## Cu2Te2O5Br2 [P-4]
r2SCAN+U results
EFG Vzz (Br): 24.6 ×10²¹ V/m²
η of the EFG at Br: 0.42
magnitude of e²qQ/h at the Br site: 184 MHz
highest zero-field quadrupole resonance frequency of the Br nuclei: 94.6 MHz

## BaSrNiGe [R3m]
r2SCAN+rVV10 results
EFG Vzz (Ba): -8.85 ×10²¹ V/m²
η of the EFG at Ba: 0.00
magnitude of e²qQ/h at the Ba site: 50.5 MHz
highest zero-field quadrupole resonance frequency of the Ba nuclei: 25.3 MHz
EFG Vzz (Sr): -0.54 ×10²¹ V/m²
η of the EFG at Sr: 0.00

## Rh2InSi [P4/mmm]
r2SCAN results
plasma frequency ωp: 5.27 eV
RMS Fermi velocity: 7.40 ×10⁵ m/s
bulk resistivity × electron mean free path: 15.1 ×10⁻¹⁶ Ω m²
smallest intraband plasma frequency: 4.87 eV
highest plasma frequency ωp in any direction: 5.98 eV
ρλ product along the best axis: 12.4 ×10⁻¹⁶ Ω m²

## Li2PdSe2 [Cmc2_1]
r2SCAN results
E_above_hull: 70 meV/atom
E_coh: 3.41 eV/atom
density: 4.71 g/cm^3

## YScGeSe [R3m]
r2SCAN results
real part of the dielectric constant at a wavelength of 633 nm: 4.8
ε2 at 633 nm: 12

## Sc3RhAl3Ge2 [P-62m]
r2SCAN results
number of electrons in occupied 4s states per Ge atom: 1.3
normalized first moment of the occupied Ge 4s projected density of states about EF: -9.52 eV
number of electrons in occupied 4p states per Ge atom: 3.2
normalized first moment of the occupied Ge 4p projected density of states about EF: -3.46 eV

## NdPuZn2Sb2O2 [P4mm]
r2SCAN shifted to the HSE06 gap results
n(0): 3.53
electronic part of the relative permittivity (εel): 12.5
n at 589 nm: 3.83
static electronic birefringence: 0.080
optical anisotropy Δn (589 nm): 0.078
direct-transition absorption onset at α = 1 × 10⁴ cm⁻¹: 0.78 eV

## CrCo14Ni [P4/mmm]
r2SCAN results
mean atoms-in-molecules (AIM) charge on Cr: 0.71 e
mean atoms-in-molecules (AIM) charge on Co: -0.04 e
mean atoms-in-molecules (AIM) charge on Ni: -0.17 e

## Zr6BP2 [P-62m]
r2SCAN results
color coordinate L*: 81
a*: -7
colour coordinate b*: 16
C*ab: 17

## CsKLiBr3 [Cmcm]
r2SCAN+rVV10 shifted to the HSE06 gap results
direct-transition absorption onset at α = 1 × 10⁴ cm⁻¹: 5.73 eV
calculated E_onset − Eg: 0.09 eV
direct-transition absorption onset at α = 10 × 10⁴ cm⁻¹: 6.55 eV
direct absorption coefficient at 589 nm: 0.00 per μm
ideal solar cell efficiency η (thickness L = 0.5 μm, direct absorption): 0.0 %

## Pb2CdPuO6 [C2/m]
r2SCAN shifted to the HSE06 gap results
calculated E_onset − Eg: 0.04 eV
direct-transition absorption onset at α = 10 × 10⁴ cm⁻¹: 3.26 eV
direct absorption coefficient at 589 nm: 0.00 per μm
ideal solar cell efficiency η (thickness L = 0.5 μm, direct absorption): 8.0 %

## Y3Sc2Sn3 [P63/mcm]
r2SCAN results
μ0M: 0.040 T
spin polarization at the Fermi level: 18 %